Computed values

With r2SCAN+rVV10 on rescaled rev-vdW-DF2 geometries, we obtain for Si-terminated tetragonal MoSi₂(112) with one Mo atom 1.1 Å below the surface replaced by Ge (Ge does not stay on-site when relaxed) (remark: the same calculation in rev-vdW-DF2 missed its lab check on pure metals; metastable, as the impurity lies lower away from the site) a substitution energy E_sub (Ge on the Mo site, elemental solid reference states) of 3.06 eV and a seg. energy (ref. like site at depth 5.0 Å, negative favors this site) of -1.99 eV.